Simulation summary

Crystal, Space group, System, Method, Result
Na3F2Cl, "C2/m, no. 12", -, PBEsol, electron effective mass 0.49 m_e
HfSnCl8, P2, -, PBE+D3(BJ), density 3.514 g/cm³; mean distance to the nearest neighbour 2.389 Å; lattice constant a 6.186 Å; lattice constant b 7.372 Å; lattice constant c 6.334 Å; β of the conventional cell 108.1 °
Mg2HfTiO6, "P4/mmm, no. 123", -, LDA, electron effective mass 0.27 m_e
Pt3NiGeSi3, "Pm, no. 6", at 16 gigapascals, optB88-vdW, volume 14.0 Å³/atom
KLaAsCl, R3m, -, PET-OMAD-S (machine-learned potential), formation energy -1.46 eV/atom
Zr2NbCN2, "Pm, no. 6", -, rVV10, density of states within about 0.2 eV of the Fermi level 0.559 states/eV per atom
In2GaNAs2, "P3m1, no. 156", -, PBE+D3(BJ), density of states within about 0.2 eV of the Fermi level 0.106 states/eV per atom
TaPtSe4, "P2/m, no. 10", -, r2SCAN, density of states within about 0.2 eV of the Fermi level 0.556 states/eV per atom